crystal & space group & case & theory & remark & energy of substitution [eV] \\
\hline
orthorhombic ordered Sc0.75In0.25N & Fmmm & substitutional S impurity at the N site (site 2 of 3), substituted fraction x = 1/16 & DFT-PBEsol & doubtful: it includes the strain energy of another functional's geometry & 1.6 \\
tetragonal Cd2ZrO4 & I41/amd & substitutional Cl impurity at the O site, substituted fraction x = 1/16 & DFT-PBE & - & 2.2 \\
trigonal YScInN3 & P3m1 & substitutional Sr impurity at the Y site, substituted fraction x = 1/4 & DFT-PBE & - & 3.6 \\
tetragonal GaSn & I-4m2 & substitutional Al impurity at the Sn site, substituted fraction x = 1/16 & DFT-r2SCAN & doubtful: it includes the strain energy of another functional's geometry & 0.4 \\
ordered PtS0.25Se1.75 & - & substitutional Sb impurity at the Pt site (site 1 of 3) in a sheet, substituted fraction x = 1/8 & DFT-PBEsol & doubtful: it includes the strain energy of another functional's geometry & 0.9 \\
trigonal silicon carbide (SiC) & P3m1 & substitutional B impurity at the C site (site 4 of 5), substituted fraction x = 1/20 & DFT-r2SCAN & doubtful & 2.4 \\
Ga7Te10 & R32 & Si substituting for Ga (site 1 of 3), 1 in 14 & DFT-PBE & - & 1.6 \\
tetragonal HgZn2Sn3P6 & P-4m2 & substitutional Ga impurity at the Sn site (site 2 of 2), substituted fraction x = 1/6 & SevenNet-0+D3(BJ) (machine-learned potential) & - & -0.1 \\
tetragonal RuAl2 & I4/mmm & substitutional Au impurity at the Ru site, substituted fraction x = 1/9 & r2SCAN+rVV10 & doubtful: it includes the strain energy of another functional's geometry & 2.3 \\
trigonal NbWS3Te & P3m1 & substitutional Bi impurity at the Te site, +0.8% biaxial strain in the (0001) plane (indexed on the ordered cell), 1 in 4 & DFT (LDA) & doubtful: it includes the strain energy of another functional's geometry & 1.4 \\
wurtzite aluminum phosphide & - & substitutional Sn impurity at the Al site, substituted fraction x = 1/18 & DFT-PBEsol & - & 1.9 \\
orthorhombic Ag2Ga2TeSe3 & Fmm2 & substitutional Mg impurity at the Ga site, substituted fraction x = 1/8 & PBE+D3(BJ) & doubtful: it includes the strain energy of another functional's geometry & -0.7 \\
trigonal WHfS2Te2 & P3m1 & substitutional Sb impurity at the Te site (next to 3 W), substituted fraction x = 1/8 & DFT (LDA) & doubtful: it includes the strain energy of another functional's geometry & 0.9 \\
rhombohedral ordered Mg0.5Zn0.5O & R-3m & substitutional Cl impurity at the O site, substituted fraction x = 1/14 & DFT-r2SCAN & - & 5.5 \\
Al2O3 & R-3 & Zn substituting for Al (site 1 of 3), 1 in 16 & DFT (LDA) & - & 6.5 \\
tetragonal BaCr2As2 & I4/mmm & substitutional Mn impurity at the Cr site, substituted fraction x = 1/10 & DFT-PBEsol & not the ground state & -0.4 \\